r2SCAN run on amorphous multicomponent oxide with In, Ga and Zn cations in a mole ratio of 2:1:2, Zn atom (bonded to 5 O; to 4 O without the defect; 3.91 Å from the defect) at interstitial H (charge -1; as H on metal; nearest metals Ga at 1.7 Å, In at 1.8 Å, Zn at 3.0 Å, In at 3.0 Å and Zn at 3.1 Å) (remark: such values missed their lab check; a learned potential made the glass; usually not the lowest form at this charge; includes a lasting rearrangement of the glass) finished: ⁶⁷Zn quadrupole coupling constant (C_Q) = -26.8 MHz, asymmetry ηQ of the quadrupole coupling tensor = 0.85
r²SCAN with semicore states run on indium zinc oxide (amorphous, 1 In per 3 Zn), Zn atom (bonded to 4 O at 1.93 to 1.98 Å), melt-quench model no. 6, without defects (remark: such values missed their lab check; a learned potential made the glass) finished: ⁶⁷Zn quadrupole coupling constant (C_Q) = 15.2 MHz
r²SCAN with semicore states run on amorphous multicomponent oxide with In, Ga and Zn cations in a mole ratio of 1:3:2, Zn atom (bonded to 4 O at 1.98 to 2.18 Å), melt-quench model no. 8, without defects (remark: such values missed their lab check; a learned potential made the glass) finished: ⁶⁷Zn quadrupole coupling constant (C_Q) = -14.2 MHz
HSE06 on r²SCAN geometries run on amorphous multicomponent oxide with In, Ga and Zn cations in a mole ratio of 5:1:6, Zn atom (neighbours O at 1.97, 2.00 and 2.08 Å; H at 1.66 Å; nearest metal Zn at 3.00 Å; 1.66 Å from the defect) at an O vacancy holding one H (charge -1; as H on metal; the missing O was bonded to 1 In, 1 Ga and 2 Zn; nearest metals Ga at 1.5 Å, Zn at 1.9 Å, In at 2.0 Å, Zn at 2.7 Å and Zn at 2.8 Å) (remark: such values missed their lab check; a learned potential made the glass; it may ionize in a larger cell; metals trap two of the electrons, and in HSE06 such forms are almost never as stable as charge +1) finished: ⁶⁷Zn quadrupole coupling constant (C_Q) = 6.9 MHz, asymmetry ηQ of the quadrupole coupling tensor = 0.16
LAK on r²SCAN geometries run on indium zinc oxide (amorphous, 1 In per 5 Zn), Zn atom (bonded to 4 O at 1.92 to 2.03 Å), melt-quench model no. 4, without defects (remark: such values missed their lab check; a learned potential made the glass) finished: ⁶⁷Zn quadrupole coupling constant (C_Q) = 13.6 MHz
LAK on r²SCAN geometries run on amorphous multicomponent oxide with In, Ga and Zn cations in a mole ratio of 1:1:4, Zn atom (bonded to 4 O at 1.91 to 2.08 Å), melt-quench model no. 5, without defects (remark: such values missed their lab check; a learned potential made the glass) finished: ⁶⁷Zn quadrupole coupling constant (C_Q) = 24.3 MHz
HSE06 on r²SCAN geometries run on melt-quenched amorphous InGaZnO4 (quench rate 3 K/ps), Zn atom (bonded to 4 O; 2.63 Å from the defect) at interstitial H (charge -1; as a hydroxyl; nearest metals Ga at 2.4 Å, Ga at 2.4 Å, Zn at 2.6 Å, Ga at 3.2 Å and Ga at 3.3 Å) (remark: such values missed their lab check; a learned potential made the glass; it may ionize in a larger cell; metals trap two of the electrons, and in HSE06 such forms are almost never as stable as charge +1) finished: ⁶⁷Zn quadrupole coupling constant (C_Q) = -17.9 MHz
r2SCAN run on gallium zinc oxide (amorphous, 1 Ga per 5 Zn), Zn atom (bonded to 4 O; 3.92 Å from the defect) at an O vacancy holding one H (charge +1; as H on metal; the missing O was bonded to 1 Ga and 3 Zn; nearest metals Zn at 1.9 Å, Ga at 2.0 Å, Zn at 2.0 Å, Zn at 2.4 Å and Zn at 3.1 Å) (remark: such values missed their lab check; a learned potential made the glass) finished: ⁶⁷Zn quadrupole coupling constant (C_Q) = 13.8 MHz, asymmetry ηQ of the quadrupole coupling tensor = 0.82
r2SCAN run on gallium zinc oxide (amorphous, 1 Ga per 1 Zn), Zn atom (bonded to 4 O; 2.43 Å from the defect) at an O vacancy holding one H (charge +1; as H on metal; the missing O was bonded to 1 Ga and 3 Zn; nearest metals Zn at 1.9 Å, Zn at 1.9 Å, Ga at 2.0 Å, Zn at 2.4 Å and Zn at 3.7 Å) (remark: such values missed their lab check; a learned potential made the glass) finished: ⁶⁷Zn quadrupole coupling constant (C_Q) = 42.3 MHz, asymmetry ηQ of the quadrupole coupling tensor = 0.56
r²SCAN with semicore states run on gallium zinc oxide (amorphous, 2 Ga per 1 Zn), Zn atom (bonded to 4 O at 1.88 to 2.09 Å), melt-quench model no. 8, without defects (remark: such values missed their lab check; a learned potential made the glass) finished: ⁶⁷Zn quadrupole coupling constant (C_Q) = 23.0 MHz
r2SCAN run on gallium zinc oxide (amorphous, 1 Ga per 2 Zn), Zn atom (with a share of the trapped electrons; neighbours O at 1.98, 2.04 and 2.23 Å; nearest metal Zn at 2.34 Å; 4.12 Å from the defect) at interstitial H (charge -1; as a hydroxyl; nearest metals Zn at 2.2 Å, Zn at 2.4 Å, Zn at 2.4 Å, Zn at 2.4 Å and Zn at 2.7 Å) (remark: such values missed their lab check; a learned potential made the glass; metals trap two of the electrons, and in HSE06 such forms are almost never as stable as charge +1; includes a lasting rearrangement of the glass) finished: ⁶⁷Zn quadrupole coupling constant (C_Q) = 22.3 MHz, asymmetry ηQ of the quadrupole coupling tensor = 0.84
LAK on r²SCAN geometries run on indium zinc oxide (amorphous, 1 In per 2 Zn), Zn atom (neighbours O at 1.89, 1.96, 1.99 and 2.00 Å; nearest metal Zn at 2.92 Å; 2.22 Å from the defect) at an O vacancy (charge +2; the missing O was bonded to 2 In and 2 Zn; nearest metals Zn at 2.2 Å, In at 2.5 Å, In at 2.6 Å, Zn at 2.7 Å and Zn at 3.1 Å) (remark: such values missed their lab check; a learned potential made the glass) finished: ⁶⁷Zn quadrupole coupling constant (C_Q) = 22.8 MHz, asymmetry ηQ of the quadrupole coupling tensor = 0.56